Simulation summary

formula; symmetry; case; theory; result
B20 NiSi; P213; Sn substituting for Si, 6.25% Sn; r2SCAN; average DOS within approximately ±0.4 eV of the Fermi level 0.341 states/eV per atom
Pd4P; I41/a, No. 88; (001) face, 8.3 Å film; PBEsol; average DOS within approximately ±0.2 eV of the Fermi level 0.482 states/eV per atom